First-principles data

Compound, Case, Theory, Remark, IR band intensity per simulation cell (electric field along the surface normal) [km/mol]
amorphous SiO2 with 4.1 OH per nm², "band of the antisymmetric Si-O stretch of O bonded to two Si (the higher in wavenumber of 2 such; one mode per cell) at the reacting site after the step O-H* + O-SiCl3* → (O)2SiCl2* + HCl (earlier: SiCl4 binds at O-H and loses Cl as HCl), 1.5 nm² cell", rev-vdW-DF2, "not checked against measurements; one small patch, and a learned potential made the glass; the product may have lower forms", 270